[r2SCAN+D4+SOC] CsIBr2 (R-3m), (10-10) facet, 14.8 Å thick (remark: doubtful: it includes the strain energy of another functional's geometry): surface energy = 0.15 J/m2
[PBEsol] Hf4In2BN (P-3m1): near-Fermi-level density of states (DOS, window half-width ≈ 0.2 eV) = 0.361 states/eV per atom, Hill shear modulus = 85.05 GPa, Hill Young's modulus EH = 209.7 GPa, C11 = 246.3 GPa, C12 = 82.49 GPa, C13 = 69.53 GPa
[r2SCAN] V3Ru2Ga2 (R-3m): cell length a = 4.240 Å, unit-cell edge length c = 18.23 Å, density = 8.678 g cm⁻³, mean nearest-neighbour (NN) spacing = 2.503 Å, minimum nearest-neighbour distance = 2.434 Å
[HISS] Pd2Sn3 (P63/mmc), (0001) facet, 19.5 Å thick: work function Φ = 4.02 eV
[HSE06] CoTeBr (Pmmn), atomically thin sheet, 1L: magnetic moment per atom = 0.10 μB per atom
[r2SCAN+rVV10] RbTlAu2I4 (I222), (010) facet, 12.8 Å thick: EA = 3.18 eV
[PBEsol] Fe3Ir (Pmmn) (remark: doubtful): magnetic moment per atom = 0.01 μB per atom
[HSE06] Sc2TiNbGe2 (P-4m2) (remark: doubtful: it includes the strain energy of another functional's geometry): enthalpy of formation = -0.80 eV/atom
[r2SCAN+rVV10] Pt6Ni5Si (Cmmm), (010) facet, 5.8 Å thick: near-Fermi-level density of states (DOS, window half-width ≈ 0.2 eV) = 0.982 states/eV per atom, spin polarization ratio near the Fermi energy = -58.29 %, maximum spin magnetic moment on a single atom = 1.039 Bohr magnetons
[HSE06] stannite-type Cu2ZnSiTe4, B_Si, sublattice concentration 1/4 (remark: doubtful: it includes the strain energy of another functional's geometry): substitutional energy = 1.57 eV
[r2SCAN+D3(BJ)] ScSb3Se4Te2 (Cm), sheet, 2 layers (remark: doubtful): EA = 5.61 eV
[PBEsol] YMnFeGe2, (100) film, about 8 Å thick, with Re for the outermost Mn: magnetic moment per atom = 0.42 μB per atom
[r2SCAN+D3(BJ)-ATM] Sr3VSi2O8 (P-3m1), As_Si, sublattice concentration 1/6: net magnetic moment of the simulation cell (spin only) = 8 Bohr magnetons, maximum spin magnetic moment on a single atom = 2.132 Bohr magnetons
[HSE06] MnCO3 (P2/c), (001) facet, 11.6 Å thick (remark: not the ground state): maximum spin magnetic moment on a single atom = 4.462 Bohr magnetons
[mBEEF] TiCr2 (Fd-3m): near-Fermi-level density of states (DOS, window half-width ≈ 0.4 eV) = 0.634 states/eV per atom
[MACE-MPA-0 (machine-learned potential)] TiCrMnAl (F-43m), (110) surface, 6.3 Å film: surface energy = 1.91 J/m2